DFT results

rutile GeO2 (P42/mnm), Mn on Ge's site, charge 0, spin 3/2, about D2h symmetry, nucleus: Ge with 6 O at 1.87 to 1.91 Å, 3.43 Å from the atom with the most spin, mean of 4 alike by hybrid DFT (HSE06) -> ⁷³Ge quadrupolar coupling constant 17.8 MHz, EFG asymmetry parameter η 0.74, site spin magnetisation (Voronoi-cell integration) 0.002 electrons, PAW-sphere s spin population of the atom 0.001 electrons, local p-channel spin population (PAW-sphere projection) 0.001 electrons